Computed values

| Crystal | Symmetry | Theory | Remark | Result |
|---|---|---|---|---|
| tetragonal Be2CuAlTe4 | #121 | PBEsol | - | frequency of the lowest Γ-point optical mode (negative values denote imaginary frequencies) 74.57 1/cm; ⟨ε∞⟩ 8.662; zero-frequency electronic refractive index (directional average) 2.943 |
| tetragonal Rb2NiH4 | #139 | PBEsol | - | bulk modulus K 15 GPa |
| beta-oxygen | #166 | HSE06+D3(BJ) | doubtful | electron effective mass m* 3.25 m_0 |
| tetragonal Ru2PdSi2 | #127 | PET-OMat-S (machine-learned potential) | - | bulk modulus K 214 GPa |
| triclinic C26H26Cl2N2S3 | #2 | r2SCAN+D3(BJ) | doubtful: it includes the strain energy of another functional's geometry | E_f -0.07 eV per atom |
| orthorhombic Ba4SrPbN2Bi2 | #65 | SOGGA | without LO-TO splitting | top zone-centre optical mode 311 1/cm |
| rhombohedral ordered Hf0.75Zr0.25Fe2 | #160 | PBEsol | - | magnetization M 1.00 μB per atom |
| SrCrO2 | P4/mmm | PBEsol+DMFT | - | maximum dynamically screened moment of a d shell in the paramagnetic state 3.818 μB; maximum short-time (τ = 0) d-shell moment 3.892 μB |